Calculated properties

- CuAl2 (copper dialuminide) (I4/mcm), freestanding 0.8 nm thick membrane with (100) surface orientation, made, 8 atomic layers, Al termination on both faces, as-cut d12 = 1.09 Å to the subsurface Al layer, ordered N overlayer on the top face, coverage 3.5 atoms nm⁻²: r2SCAN meta-GGA (remark: partly reconstructed from the ideal cut) N(EF) per atom of the conductor 0.372 states/(eV atom)
- RhCp(CO)2 adsorbed on Rh(100): r²SCAN+rVV10//rev-vdW-DF2 (remark: the same calculation in rev-vdW-DF2 missed its lab check; an adsorbate's ring lies on the surface, and has nearly left its metal) adsorbate binding energy (negative = attractive) -4.75 eV, ΔEf [Rh(s), CH4(g), H2O(g), H2(g) reference] 6.69 eV
- hydroxylated monoclinic HfO2(-111), with 2.3 terminal OH and 2.3 bridging OH per nm², O atom (bonded to C and Ti, and to Hf of the surface; one of 2 alike) of intact adsorbed Ti(OiPr)4, coverage 0.57 per nm²: PBEsol ΔSCF on r²SCAN+rVV10 geometries (remark: its lab check passed, but had no case like this) O 1s core ionization energy (relative to the vacuum level of the surface with no adsorbate, calibrated using one experimental peak) 536.21 eV, binding energy offset of the oxygen 1s photoemission peak from the substrate's own peak 0.86 eV
- NiAl (nickel monoaluminide) (Pm-3m), random distribution of B on the Al sublattice, 2.8 defects per 100 lattice sites, i.e. 6% of the Al sublattice: DFT (PBEsol) (remark: many defects may have changed form on relaxing) typical B–B nearest-neighbor distance 4.27 Å, typical interatomic distance from boron to the closest aluminum atom 2.73 Å, typical interatomic distance from boron to the closest nickel atom 2.11 Å, typical Al–Al nearest-neighbor distance 2.80 Å, typical interatomic distance from aluminum to the closest nickel atom 2.44 Å, typical Ni–Ni nearest-neighbor distance 2.79 Å